Formula & Symmetry & Case & Theory & Average volume per atom [Å3/atom] \\
\hline
Al$_2$InGa$_3$As$_6$ & P31m & (0001) plane strained biaxially by -0.8% & MACE-MPA-0 (machine-learned potential) & 24.3 \\
CdSc2SnO6 & P-6m2 & - & MACE-MPA-0 (machine-learned potential) & 13.6 \\